Simulation summary

| Formula | Space group | System | Theory | Remark | Result |
|---|---|---|---|---|---|
| Ti₅Ru₃ | P4/mmm, no. 123 | - | MACE-MPA-0 (machine-learned potential) | - | volume 15.0 Å³ per atom |
| NiAs-type SnCu | - | +1.5% shear, axes [0001] and [112̄0] | PBEsol | - | density of states within about 0.2 eV of the Fermi level 0.329 states/eV per atom; mean Fermi velocity 11.51 10⁵ m/s; energy relative to the unstrained cell 0.672 meV/atom; shear stress 0.810 GPa |
| Ca₂BrF₃ | Pn3̄m, no. 224 | - | PBEsol | doubtful | hole mass (harmonic mean over directions) 1.065 m_e |
| ZrSe2I2 | C2/m | -1% biaxial strain in the (001) plane | rVV10 | - | volume 32.4 Å³ per atom |